When the first transition state in the aqueous cleavage of the Ge-Ge bond of Ge(GeH3)(OH)F-GeH3 (a cluster model of germanium) by HF (3 further explicit waters, etchant at 1 mol/L, associative path; at this point: Ge-F forms and H transfer) is calculated with ωB97M-V/SMD//B3LYP-D4, the Ge-Ge Wiberg bond order (bond to the leaving group) is 0.93, the intrinsic atomic orbital charge on the central Ge is 0.97 e, the intrinsic atomic orbital charge on the leaving Ge is 0.28 e and the Ge-F Wiberg bond order (forming bond) is 0.14.

When the second transition state in the aqueous oxidation of the Ge-Ge bond of Ge(OGeH3)2(GeH3)-GeH3 (a cluster model of germanium under its native oxide) by HO2⁻ (3 further explicit waters, etchant at 1 mol/L, multistep oxidation; at this point: Ge-O forms, Ge-Ge breaks and O-O breaks) is calculated with ωB97M-V/SMD//B3LYP-D4, the Ge-Ge Wiberg bond order (bond to the leaving group) is 0.59, the intrinsic atomic orbital charge on the central Ge is 1.07 e and the intrinsic atomic orbital charge on the leaving Ge is 0.15 e.

We ran ωB97M-V/SMD//B3LYP-D4 on the first intermediate in the aqueous cleavage of the Ge-Ge bond of GeH(OH)2-GeH3 (a cluster model of germanium) by HF2⁻ with NH4⁺ (3 further explicit waters, etchant at 1 mol/L, its parts already together, associative path; at this point: adduct) and found that its Ge-Ge Wiberg bond order (bond to the leaving group) is 0.94, its intrinsic atomic orbital charge on the central Ge is 1.06 e, its intrinsic atomic orbital charge on the leaving Ge is 0.25 e and its Ge-F Wiberg bond order (new bond) is 0.36.